We ran r2SCAN+rVV10 on the ligand transfer F* + NbCl5 → Cl* + NbFCl4, which hands Cl to a top Si atom (originally bonded to 3 O and 1 F) on amorphous-phase SiO2, θ(F) = 4.1 nm⁻² (cell area 1.45 nm²) (remark: one patch of a glass that a learned potential made; the surface is metastable, as it has a lower form) and found that its zero-point correction to the activation barrier (from the adsorbed state) is -0.01 eV, its zero-point correction to the transition-state energy (relative to the separated reactants) is 0.00 eV, its zero-point correction to the adsorption energy before reaction is 0.01 eV and its zero-point correction to the reaction energy (from the separated reactants to the separated products) is -0.02 eV.